DFT results

ordered TiSi0.5Ge0.5 in C2/m, No. 12 / DFT (PBEsol) / lattice constant a: 4.365 Å / lattice constant b: 3.637 Å / lattice constant c: 7.540 Å / density: 5.471 g/cm³ / mean distance to the nearest neighbour: 2.596 Å / β of the conventional cell: 94.96 °